Calculated properties

We ran GGA-PBEsol on Cu6NiZn [P4/mmm] and found that its energy of formation is -0.04 eV/atom.
We ran r²SCAN on ordered Cd0.6Zn0.4Te [Cm] and found that its volume is 32.4 Å³/atom.
We ran HSE on the neutral Va(Sc) defect (site 1 of 2) in In3MgSc4 [Pmma] (simulation box of 32 atoms) and found that its density of states within about 0.4 eV of the Fermi level is 0.547 states/eV per atom.
When AsPdSr [P6_3/mmc] is calculated with GGA-PBEsol (remark: doubtful), the density of states within about 0.4 eV of the Fermi level is 0.623 states/eV per atom.